Calculated properties

trigonal Ac2BrF5 in P-3 was studied in r²SCAN, where its volume equals 18.8 Å³ per atom.

Within HSE06, orthorhombic LiSb2AsO8 in Cmmm is found to have a calculated band gap of 2.56 eV.